formula & symmetry & functional & volume [A^3/atom] \\
\hline
TiIrMgAl & F$\bar{4}$3m, cubic & GGA-PBEsol & 14.8 \\
Ta2V3Ni & R-3m & vdW-DF2 & 15.3 \\